Computed values

beryllium zinc telluride (BeZn₃Te₄) [P4̄m2] was studied in r²SCAN (remark: doubtful: two programs disagree under PBEsol), where its birefringence (ne − no) equals 0.006.

Within PBEsol, Sr₄H₅F₃ [P4̄3m] is found to have a birefringence (ne − no) of 0.000.

rubidium silver titanium fluoride (RbAgTiF₆) [P312] was studied in r²SCAN (remark: doubtful: two programs disagree under PBEsol), where its birefringence (ne − no) equals -0.096.

Within PBEsol, Al6AsN5 [P31m] is found to have a birefringence (ne − no) of 0.091.

Within r²SCAN, Cu₆AsN [Fm3̄m] is found to have a birefringence (ne − no) of 0.000.